{"compound": "ZnInGaO4", "space_group": "R3m", "system": "As on O's site, ordered model, (1 Ga + 3 Zn)-coordinated O site, charge -1, no free-carrier scattering, 1e20 defects/cm³, averaged over directions", "method": "r²SCAN + T-matrix and Boltzmann transport", "remark": "this method missed its lab check on dopants that give free carriers; the defect's scattering is probably a little low; the change in the bonds probably reaches beyond the atoms calculated; the real, disordered material conducts heat much less well", "lattice thermal conductivity at 300 K (free paths limited by boundaries to 20 nm) [W/(m K)]": 4.59, "lattice thermal conductivity at 300 K (free paths limited by boundaries to 100 nm) [W/(m K)]": 7.22, "lattice thermal conductivity at 300 K (free paths limited by boundaries to 1000 nm) [W/(m K)]": 11.5}
{"compound": "α-Al2O3", "system": "interstitial P atom, N_defect = 1e20 cm^-3, charge state -1, free-carrier scattering omitted", "method": "PBEsol (partly with r²SCAN force constants) + T-matrix and Boltzmann transport", "remark": "the same calculation in r2SCAN missed its lab check on dopants that give free carriers; the defect's scattering is probably a little low", "lattice thermal conductivity at 300 K (perpendicular to c) [W/(m K)]": 23.2, "lattice thermal conductivity at 300 K (along c) [W/(m K)]": 23.4}
{"compound": "alpha-Ga2O3", "system": "Mn substitutional on Ga, defect conc. 1E20/cm3, q = +1, 3 unpaired e⁻, directional avg., excl. free-carrier scattering", "method": "PBEsol (partly with r²SCAN force constants) + T-matrix and Boltzmann transport", "remark": "the same calculation in r2SCAN missed its lab check on dopants that give free carriers; the defect's scattering is probably a little low; leaves out scattering by the defect's spin or reorientation", "lattice thermal conductivity at 300 K (with only the defect's force-constant change) [W/(m K)]": 14.7}
{"compound": "β-Si3N4", "space_group": "P63/m", "system": "Cd on Si's site, charge -2, no free-carrier scattering, averaged over directions", "method": "PBEsol (partly with r²SCAN force constants) + T-matrix and Boltzmann transport", "remark": "the same calculation in r2SCAN missed its lab check on dopants that give free carriers; the defect's scattering is probably a little low; rough, as it's largely extrapolated to long waves; this method makes the pure crystal's conductivity far too high", "lattice thermal conductivity at 300 K (1e21 defects/cm³) [W/(m K)]": 14.2}
{"compound": "cubic BAs", "space_group": "F-43m", "system": "Y on B's site, charge +2, Y relaxed off the site, no free-carrier scattering, 1e20 defects/cm³", "method": "HSE06 (partly with r²SCAN force constants) + T-matrix and Boltzmann transport", "remark": "the same calculation in r2SCAN missed its lab check on dopants that give free carriers; rough, as its electronic state depends on the k-points; the force constants are rough", "lattice thermal conductivity at 300 K (free paths limited by boundaries to 20 nm) [W/(m K)]": 15.2, "lattice thermal conductivity at 300 K (free paths limited by boundaries to 100 nm) [W/(m K)]": 30.4, "lattice thermal conductivity at 300 K (free paths limited by boundaries to 1000 nm) [W/(m K)]": 44.7}
{"compound": "GaN", "system": "interstitial Ni atom, uncharged defects, concentration 1×10^20 cm^-3", "method": "PBEsol (partly with r²SCAN force constants) + T-matrix and Boltzmann transport", "remark": "the same calculation in r2SCAN missed its lab check; rough, as an atom is too loosely held to be harmonic", "lattice thermal conductivity at 300 K (perpendicular to c) [W/(m K)]": 69.9, "lattice thermal conductivity at 300 K (along c) [W/(m K)]": 77.6}
{"compound": "4H-SiC", "system": "interstitial N atom, 4H, q = -1, without phonon-carrier scattering, isotropic average", "method": "HSE06 (partly with r²SCAN force constants) + T-matrix and Boltzmann transport", "remark": "the same calculation in r2SCAN missed its lab check on dopants that give free carriers; the defect's scattering is probably a little low; rough, as it's largely extrapolated to long waves; from a small supercell, whose images affect the defect strongly", "lattice thermal conductivity at 300 K (1e21 defects/cm³) [W/(m K)]": 62.8}